{"formula": "Si-H bond of Si(OH)3-H oxidized by aqueous H2O2 in the presence of F⁻", "case": "3 extra explicit H2O, preassociated etchant at 1 mol/L, multistep oxidation", "xc": "ωB97M-V/SMD//B3LYP-D4", "remark": "this method missed its lab check; probably too high, as this functional overestimates saddles with a long O-O bond", "second transition-state free energy at 25 °C for oxygen–hydrogen bond formation with hydrogen transfer and cleavage of the Si–H and O–O bonds, referenced to infinitely separated reactants [kJ/mol]": 103.1}
{"formula": "Si(OSiH3)(OH)2-OH + HF2⁻ + NH4⁺ reaction (aqueous, Si-O cleavage, SiO2 cluster model)", "case": "with 3 extra water molecules treated explicitly, 1 mol L⁻¹ preassembled etchant, via an associative pathway", "xc": "LC-ωPBE-D3(BJ)/SMD//B3LYP-D4", "remark": "this method missed its lab check; the vibrations don't confirm a saddle", "relative free energy of the second transition structure (H transfer) at 25 °C, with the sum of the isolated reactants set to zero [kJ/mol]": 36.0}
{"formula": "reaction in water in which H2O2, acting with HF, oxidizes the Si–Ge bond of Si(GeH3)2(OH)-GeH3 (a molecular model of SiGe)", "case": "3 extra explicit H2O, preassociated etchant at 1 mol/L, multistep oxidation", "xc": "LC-ωPBE-D3(BJ)/SMD//B3LYP-D4", "remark": "this method missed its lab check; a structure keeps a stray imaginary mode", "TS2 Gibbs energy relative to the reactant asymptote, Ge-O forming, Si-Ge breaking, O-O breaking, 4 H transfers, 25 °C [kJ/mol]": 110.5}
{"formula": "aqueous cleavage of the Ti-N bond of Ti(NH2)3-NHTi(NH2)3 (a cluster model of a nitrogen-rich nitride of Ti) by HF2⁻", "case": "pathway with the entering group first bound to the metal, at 1 M etchant with 3 more explicit waters", "xc": "ωB97M-V/SMD//B3LYP-D4", "remark": "this method missed its lab check; no saddle was found, so a constrained structure stands in for it; includes the metal's uptake of water; the metal may hold too few waters; forms with a further bridge, which can be much lower, were left out", "ΔG of TS2 vs. separated reactants (Ti–N cleavage, 25 °C) [kJ/mol]": -337.9}
{"formula": "aqueous SiF3-OSiH3 + F⁻ reaction (Si–O cleavage, SiO2 cluster model)", "case": "no extra explicit H2O, [etchant] = 1 M, associative mechanism", "xc": "r2SCAN-D4/SMD//B3LYP-D4", "remark": "this method missed its lab check; no saddle was found, so a constrained structure stands in for it; with so few waters the separated reactants lie too high, so the etchant seems too reactive", "ΔG of TS2 vs. separated reactants (Si–O cleavage, 25 °C) [kJ/mol]": 21.1}
{"formula": "wet-etch step in which HF in water breaks the Si-O bond of the SiO2 cluster model Si(OH)F2-OSiH3", "case": "associative pathway, 6 additional explicit waters, etchant concentration 1 mol/L", "xc": "r2SCAN-D4/SMD//B3LYP-D4", "remark": "this method missed its lab check; in ωB97M-V/SMD it lies below a neighboring minimum, so is no barrier from that side", "relative free energy of the second transition structure (H transfer) at 25 °C, with the sum of the isolated reactants set to zero [kJ/mol]": 21.6}
{"formula": "aqueous cleavage of the Hf-O bond of Hf(OH)3-OAl(OH)2(H2O) (a cluster model of doped or mixed HfO2) by F⁻", "case": "pathway with the entering group first bound to the metal, at 1 M etchant with 3 more explicit waters", "xc": "ωB97M-V/C-PCM//B3LYP-D4", "remark": "this method missed its lab check; includes the metal's uptake of water; the metal may hold too few waters; forms with a further bridge, which can be much lower, were left out", "ΔG of TS2 vs. separated reactants (Hf–O cleavage, 25 °C) [kJ/mol]": -92.3}
{"formula": "the aqueous cleavage of the Si-N bond of Si(NHSiH3)(OH)2-NHSiH3 (a cluster model of silicon nitride) by acid hydrolysis with H3O⁺", "case": "3 further explicit waters, etchant at 1 mol/L, associative path", "xc": "r2SCAN-D4/SMD//B3LYP-D4", "remark": "this method missed its lab check; in ωB97M-V/SMD it lies below a neighboring minimum, so is no barrier from that side", "relative free energy of the second transition structure (H transfer) at 25 °C, with the sum of the isolated reactants set to zero [kJ/mol]": 23.4}
{"formula": "cleavage of the B–N bond between B(NH2)2 and NHB(NH2)2 by HF2⁻ (aq), cluster model of BN", "case": "associative pathway, 3 additional explicit waters, etchant concentration 1 mol/L", "xc": "r2SCAN-D4/SMD//B3LYP-D4", "remark": "this method missed its lab check; in ωB97M-V/SMD it lies below a neighboring minimum, so is no barrier from that side", "relative free energy of the second transition structure (H transfer) at 25 °C, with the sum of the isolated reactants set to zero [kJ/mol]": 38.6, "G(TS3, H transfer) − G(isolated reactants) at 25 °C [kJ/mol]": 34.8}
{"formula": "water-induced In–P bond scission in aqueous In(OH)2(H2O)-PH2 (a molecular model of InP)", "case": "hydrolysis in pure water, 4 additional explicit water molecules", "xc": "ωB97M-V/C-PCM//B3LYP-D4", "remark": "this method missed its lab check; in ωB97M-V/SMD it lies below a neighboring minimum, so is no barrier from that side; includes the metal's uptake of water; the metal may hold too few waters", "ΔG of TS2 vs. separated reactants (In–P cleavage, 25 °C) [kJ/mol]": 13.6}
{"formula": "F⁻-induced cleavage of the Ge–O bond in a Ge(OH)F2-OSiH3 cluster representing the oxide of SiGe in water", "case": "associative pathway, 3 additional explicit waters, etchant concentration 1 mol/L", "xc": "ωB97M-V/SMD//B3LYP-D4", "remark": "this method missed its lab check; in ωB97M-V/SMD it lies below a neighboring minimum, so is no barrier from that side", "relative free energy of the second transition structure (H transfer) at 25 °C, with the sum of the isolated reactants set to zero [kJ/mol]": -14.8, "ΔG(TS4) vs. separated reactants (H transfer, 25 °C) [kJ/mol]": -10.1}
{"formula": "cleavage of the Ge-H bond in GeH2(GeH3)-H (Ge cluster model) by aqueous NH2O⁻", "case": "associative pathway, 3 additional explicit waters, etchant concentration 1 mol/L", "xc": "r2SCAN-D4/SMD//B3LYP-D4", "remark": "this method missed its lab check; no saddle was found, so a constrained structure stands in for it", "ΔG of TS2 vs. separated reactants (Ge–H cleavage, 25 °C) [kJ/mol]": 121.1}
{"formula": "wet-etch step in which H3PO4 in water breaks the Hf-O bond of the HfO2 cluster model Hf(OH)3-OHf(OH)3", "case": "pathway with the entering group first bound to the metal, at 1 M etchant with 2 more explicit waters", "xc": "LC-ωPBE-D3(BJ)/SMD//B3LYP-D4", "remark": "this method missed its lab check; in ωB97M-V/SMD it lies below a neighboring minimum, so is no barrier from that side; includes the metal's uptake of water; the metal may hold too few waters; forms with a further bridge, which can be much lower, were left out", "relative free energy of the second transition structure (H transfer) at 25 °C, with the sum of the isolated reactants set to zero [kJ/mol]": -88.0, "ΔG(TS4) vs. separated reactants (Hf-O formation, 25 °C) [kJ/mol]": -138.7}
{"formula": "aqueous-phase hydrolysis of the Si-C linkage by H3O⁺ in the Si(OH)3-CH3 cluster representing a low-κ organosilicate dielectric", "case": "1 further explicit water, etchant at 1 mol/L, dissociative path", "xc": "r2SCAN-D4/SMD//B3LYP-D4", "remark": "this method missed its lab check; in ωB97M-V/SMD it lies below a neighboring minimum, so is no barrier from that side; with so few waters the separated reactants lie too high, so the etchant seems too reactive", "relative free energy of the second transition structure (H transfer) at 25 °C, with the sum of the isolated reactants set to zero [kJ/mol]": 121.7}
{"formula": "the aqueous cleavage of the Si-Si bond of SiH3-SiH3 (a cluster model of silicon) by F⁻", "case": "4 further explicit waters, etchant at 1 mol/L, associative path", "xc": "DLPNO-CCSD(T)/CBS//B3LYP-D4 plus ωB97M-V/SMD solvation", "remark": "this method missed its lab check; no saddle was found, so a constrained structure stands in for it", "ΔG_TS2 (Si-Si breaking, T = 25 °C, relative to the free reactants) [kJ/mol]": 85.8, "G(TS3, Si-O forming) − G(separated reactants) at 25 °C [kJ/mol]": 89.7}
{"formula": "the aqueous cleavage of the Si-O bond of SiF3-OSi(OH)3 (a cluster model of SiO2) by OH⁻", "case": "2 further explicit waters, etchant at 1 mol/L, associative path", "xc": "r2SCAN-D4/SMD//B3LYP-D4", "remark": "this method missed its lab check; in ωB97M-V/SMD it lies below a neighboring minimum, so is no barrier from that side", "Gibbs free energy change ΔG on going from the separated reactants to the second TS (Si–O bond formation) at 25 °C [kJ/mol]": -61.4}